Calculated properties

Within SG4, a neutral Au interstitial in Sr₃Pd₈Au (C2/m) (36-atom supercell, elemental reference states) (remark: doubtful: it includes the strain energy of another functional's geometry) is found to have an energy of formation of 1.2 eV.
A thin film exposing the (110) face of MnCoPtGa (~8 Å thick, outermost Co replaced by Ir) was studied in HSE, where its electronic density of states near the Fermi level (within about 0.2 eV) equals 0.297 states/eV per atom, its spin polarization near EF equals -5.33 % and its largest local magnetic moment (spin contribution) equals 4.310 μ_B.
Co₂Pt (110) (I4/mmm) (d_slab = 9.3 Å) was studied in GGA-PBEsol, where its workfunction equals 5.1 eV.
InSn₅Ge₆Si₄ (P1) (two widely spaced dopants) was studied in SOGGA (remark: doubtful: it includes the strain energy of another functional's geometry), where its defect pairing energy (negative when pairing is favourable) equals 0.173 eV.
MgHgSe₂ (110) (I4̄2d) (d_slab = 6.4 Å) was studied in TASK, where its computed band gap Eg equals 2.6 eV.
RbEuS₂ (112̄0) (R3̄m) (d_slab = 8.3 Å) was studied in GGA-PBEsol, where its magnetic moment per atom equals 1.5 μB per atom.
An ultrathin sheet of HfSnS₂Te₂ (P2/m) (1 ML) was studied in LDA, where its electronic density of states near the Fermi level (within about 0.2 eV) equals 0.148 states/eV per atom.
A neutral K interstitial in KNiIrCl₆ (P312) (27-atom supercell, elemental reference states) was studied in r²SCAN, where its energy of formation equals -1.1 eV.
Within PBE0, Re substituting for In in thortveitite-type In2Ge2O7 (C2/m) (1 in 6) (remark: doubtful: the moment doesn't fit the electron count, so bands are partly filled on this k-mesh) is found to have a computed max. energy gap near EF of 2.057 eV, a computed HOMO-LUMO gap of 0.000 eV, a total magnetic moment per cell of 2.5 μ_B and a largest local magnetic moment (spin contribution) of 2.500 μ_B. Experimentally, undoped In2Ge2O7 (C2/m) has a band gap of 4.43 eV.
NbRu₅Al₄ (110) (P4/mmm) (d_slab = 6.4 Å) was studied in HSEsol+SOC, where its computed band gap Eg equals 0.0 eV.
S-site As in Hf₂TiSSe₅ (P3m1) (1 of 4 replaced) was studied in rVV10, where its electronic density of states near the Fermi level (within about 0.4 eV) equals 0.267 states/eV per atom.
Within r²SCAN, Hf₂ZrNi (110) (P4/mmm) (d_slab = 11.2 Å) is found to have a computed band gap Eg of 0.0 eV.